Simulation summary

HSE06 hybrid DFT gives an O vacancy with 2 of its neighboring O swapped for 2 N, near the a-HfO2/a-In2O3 interface (0.0 Å from interface 1 on the amorphous HfO2 side) (remark: one site in one model; the defect moves or rebonds away from this site; includes a wider rearrangement of the stack; an unsure charge correction; this method missed its lab check) a Fermi level above the amorphous In2O3 VBM at which charge states +4 and +3 have equal formation energy of 1.61 eV.